compound & space group & case & method & remark & surface energy [J m⁻²] \\
\hline
rhombohedral AlGaP$_2$ & R$\bar{3}$m & (11$\bar{2}$0) surface plane, 5.8 Å slab & DFT (r2SCAN) & - & 1.08 \\
Cs2SiH6 & Fm-3m & (110) surface, 5.9 Å film & hybrid DFT (HSE06) & - & 0.16 \\
hexagonal GaPdSc & P$\bar{6}$2m & (10$\bar{1}$0) surface plane, 12.6 Å slab & PET-OMat-S (machine-learned potential) & - & 1.49 \\
tetragonal Au$_2$Ga$_2$Y & P4/nmm & (100) surface plane, 10.6 Å slab & optB86b-vdW & doubtful: it includes the strain energy of another functional's geometry & 1.20 \\
rhombohedral Al$_2$Mo$_3$W$_3$ & R32 & (10$\bar{1}$0) surface plane, 6.0 Å slab & DFT (LDA) & doubtful: it includes the strain energy of another functional's geometry & 3.50 \\
rhombohedral AlGa$_8$Pd$_6$ & R$\bar{3}$ & (10$\bar{1}$1) surface plane, 11.7 Å slab & MACE-MPA-0 (machine-learned potential) & - & 0.95 \\
HfNiGa & P-62m & (10-10) surface, 5.9 Å film & SG4 & doubtful: it includes the strain energy of another functional's geometry & 2.55 \\
In3Al2P4Sb & R3m & (11-20) surface, 8.3 Å film & hybrid DFT (HSE06) & - & 0.64 \\
Pb2CdS3 & Cmcm & (001) surface, 8.7 Å film & PET-OMAD-S (machine-learned potential) & - & 0.26 \\
orthorhombic C$_2$MoU & Pnma & (001) surface plane, 16.5 Å slab & PET-OMat-S (machine-learned potential) & - & 2.70 \\
trigonal Al$_5$N$_6$Sc & P31m & (10$\bar{1}$0) surface plane, 14.3 Å slab & DFT (PBEsol) & - & 2.29 \\
tetragonal La$_2$MgY & I$\bar{4}$m2 & (100) surface plane, 4.9 Å slab & DFT (r2SCAN) & - & 0.75 \\
cubic GaRhTiV & F$\bar{4}$3m & (110) surface plane, 10.8 Å slab & DFT (PBEsol) & - & 2.24 \\
tetragonal Ge$_2$TaZr$_2$ & P4/mbm & (101) surface plane, 9.9 Å slab & rVV10 & doubtful: it includes the strain energy of another functional's geometry & 2.23 \\
SrAg2Al2 & P4/nmm & (110) surface, 4.4 Å film & PET-OMat-S (machine-learned potential) & - & 0.72 \\
tetragonal Ag$_2$In$_2$Sn & P4/mbm & (100) surface plane, 8.2 Å slab & MACE-MPA-0 (machine-learned potential) & - & 0.52 \\
orthorhombic Ga$_2$Ta$_3$Zr & Fmm2 & (110) surface plane, 4.5 Å slab & DFT (PBEsol) & - & 2.16 \\
Cr4N & Fdd2 & (010) surface, 9.2 Å film & DFT (LDA) & doubtful: it includes the strain energy of another functional's geometry & 3.43 \\
Zr3RuZn2 & P-3m1 & (10-10) surface, 4.0 Å film & DFT (PBEsol) & - & 1.93 \\
monoclinic GaNi$_4$Ta & C2/m & (100) surface plane, 6.4 Å slab & vdW-DF3-opt1 & doubtful: it includes the strain energy of another functional's geometry & 2.10 \\
orthorhombic GeRh$_5$Sc$_6$ & Immm & (001) surface plane, 20.5 Å slab & DFT (r2SCAN) & - & 1.66 \\
tetragonal Pt$_5$Rh$_4$Zn & P4/mmm & (110) surface plane, 5.8 Å slab & DFT (PBEsol) & - & 2.38 \\
cubic Cu$_2$LiSi & Fm$\bar{3}$m & (110) surface plane, 8.0 Å slab & optB88-vdW & doubtful: it includes the strain energy of another functional's geometry & 1.25 \\
orthorhombic AlMg$_2$Pd$_5$ & Pbam & (100) surface plane, 10.8 Å slab & HISS & doubtful: it includes the strain energy of another functional's geometry & 1.52 \\
AlB2-type B$_2$Zr & P6/mmm & (10$\bar{1}$1) surface plane, 12.9 Å slab & r2SCAN+SOC & - & 2.94 \\
tetragonal PtRh$_4$ & I4/m & (001) surface plane, 7.6 Å slab & PET-OMat-S (machine-learned potential) & - & 2.33 \\
tetragonal Au$_5$Bi$_4$Cu & I4 & (110) surface plane, 18.2 Å slab & DFT (LDA) & doubtful: it includes the strain energy of another functional's geometry & 0.80 \\
BaSc2As2 & I4/mmm & (100) surface, 6.6 Å film & DFT (r2SCAN) & - & 1.05 \\
hexagonal CdLaPd & P$\bar{6}$2m & (10$\bar{1}$0) surface plane, 6.6 Å slab & DFT (PBEsol) & - & 1.20 \\
tetragonal SiTa$_2$ & I4/mcm & (100) surface plane, 15.3 Å slab & PET-OMAD-S (machine-learned potential) & - & 3.24 \\
Sc6Te3SeS2 & C2/m & (010) surface, 11.6 Å film & DFT (r2SCAN) & - & 0.99 \\
orthorhombic InTi & Pmma & (100) surface plane, 9.7 Å slab & PET-OMat-S (machine-learned potential) & - & 0.87 \\